{"compound": "Sr2NiCuP2", "space_group": "P-6m2", "method": "r2SCAN meta-GGA", "V/N [Å³ per atom]": 20}
{"compound": "MnPd14Ag", "space_group": "No. 123", "method": "r2SCAN meta-GGA", "shortest Pd–Pd distance [angstrom]": 2.74, "NN Mn–Pd separation [angstrom]": 2.76, "NN Pd–Ag separation [angstrom]": 2.77}
{"compound": "BaSn4Te5", "space_group": "No. 71", "method": "r2SCAN+rVV10", "energy above hull (E_hull) [meV atom⁻¹]": 51, "cohesive energy E_c [eV/atom]": 3.46, "crystallographic density D_x [g/cm³]": 6.07, "ΔH_f (incl. SOC) [eV/atom]": -0.587}
{"compound": "La2PtAu3", "space_group": "No. 25", "method": "r2SCAN meta-GGA", "average partial charge on lanthanum by Bader partitioning [e]": 1.69, "average partial charge on platinum by Bader partitioning [e]": -1.03, "average partial charge on gold by Bader partitioning [e]": -0.78}
{"compound": "YMg2Au2Ga2", "space_group": "R-3m", "method": "r2SCAN meta-GGA", "⟨V_Bader⟩(Y) [Å^3]": 16.2, "⟨V_Bader⟩(Mg) [Å^3]": 6.9, "⟨V_Bader⟩(Au) [Å^3]": 34.5, "⟨V_Bader⟩(Ga) [Å^3]": 20.3}
{"compound": "YRh2", "space_group": "Fd-3m", "method": "r2SCAN meta-GGA", "electronic DOS at the Fermi energy [per eV per atom]": 0.48}
{"compound": "YTiSb", "space_group": "No. 129", "method": "r2SCAN meta-GGA", "E_f [eV/atom]": -0.9}
{"compound": "Tl2MnHf2S6", "space_group": "No. 12", "method": "r2SCAN shifted to the HSE06 gap", "index of refraction at 29° to the a-axis for a wavelength of 589 nm": 2.93, "index of refraction at 5° to the b-axis for a wavelength of 589 nm": 3.00, "n (λ = 589 nm, E at 45° to c)": 3.02}